DFT results

| Formula | Space group | Case | Functional | Remark | Surface energy [J/m2] |
|---|---|---|---|---|---|
| monoclinic K₃BAs₂(110) surface | C2/c, no. 15 | 12.6 Å slab | r²SCAN | - | 0.26 |
| tetragonal YGeS(101) surface | P4/nmm, no. 129 | 10.3 Å slab | HISS+SOC | doubtful: it includes the strain energy of another functional's geometry | 0.86 |
| trigonal KNaTeBr₆(112̄0) surface | P312, no. 149 | 7.3 Å slab | LDA | doubtful: it includes the strain energy of another functional's geometry | 0.27 |
| tetragonal MgY₈S₄ (magnesium yttrium sulfide) | I4/m, no. 87 | (101) facet, 11.0 Å slab | SOGGA | doubtful: it includes the strain energy of another functional's geometry | 1.29 |
| SnPtGe | F-43m | (110) surface, 8.8 Å film | r2SCAN+SOC | - | 0.68 |
| triclinic CsLiCdO₂ (cesium lithium cadmium oxide) | P1̄, no. 2 | (010) facet, 11.2 Å slab | BLYP+D3(BJ) | doubtful: it includes the strain energy of another functional's geometry | 0.91 |
| monoclinic intermetallic Ni₇Al₃(010) surface | C2/m, no. 12 | 3.6 Å slab | MEAM (force field) | - | 1.73 |
| orthorhombic intermetallic MgHf₅Ir₆(001) surface | Immm, no. 71 | 13.0 Å slab | r²SCAN | - | 2.11 |
| rhombohedral intermetallic AuCu₂Sn₄(101̄1) surface | R3̄m, no. 166 | 11.2 Å slab | HSEsol | doubtful: it includes the strain energy of another functional's geometry | 0.71 |
| tetragonal YPd₂Si₂ (yttrium palladium silicide) | I4/mmm, no. 139 | (100) facet, 10.2 Å slab | r²SCAN | - | 1.68 |
| zinc blende BePo(110) surface | - | 10.3 Å slab | LAK | doubtful: it includes the strain energy of another functional's geometry | 0.35 |
| tetragonal RbNaS (rubidium sodium sulfide) | P4/nmm, no. 129 | (100) facet, 7.0 Å slab | r²SCAN | - | 0.44 |
| CrB | Cmcm | (100) surface, 7.2 Å film | r2SCAN+SOC | doubtful: it includes the strain energy of another functional's geometry | 3.97 |
| BaPdP | P-6m2 | (11-20) surface, 4.2 Å film | optB88-vdW | doubtful: it includes the strain energy of another functional's geometry | 0.91 |
| trigonal intermetallic HfNiAuAl(101̄0) surface | P3̄m1, no. 164 | 3.7 Å slab | r2SCAN+rVV10 | - | 2.48 |
| tetragonal Y₄SiSe₃(100) surface | I4/mmm, no. 139 | 11.4 Å slab | GGA-PBEsol | - | 0.68 |
| trigonal Y₂CF₂(112̄0) surface | P3̄m1, no. 164 | 10.9 Å slab | r2SCAN+D3(BJ) | - | 1.77 |
| tetragonal intermetallic Ta₂Mo₃(101) surface | P4/mmm, no. 123 | 12.5 Å slab | EAM (force field) | - | 2.57 |
| rhombohedral intermetallic K₄CdBi₂(112̄0) surface | R3̄m, no. 166 | 9.1 Å slab | r²SCAN | - | 0.27 |
| hexagonal Ta₄AuSiC₂(112̄0) surface | P6̄m2, no. 187 | 4.8 Å slab | r2SCAN+D3(BJ) | - | 2.88 |
| Ti3Se | Cmcm | (010) surface, 9.4 Å film | r2SCAN+D3(BJ)-ATM | - | 2.39 |
| tetragonal intermetallic TiV₅Mn₄(101) surface | P4/mmm, no. 123 | 11.2 Å slab | HSEsol | doubtful: it includes the strain energy of another functional's geometry | 3.71 |
| cubic intermetallic CrCo₃(111) surface | Pm3̄m, no. 221 | 8.0 Å slab | PET-OMat-S (machine-learned potential) | - | 2.49 |
| orthorhombic Hg₂SeTe(100) surface | Pmn2₁, no. 31 | 9.0 Å slab | r²SCAN | - | 0.14 |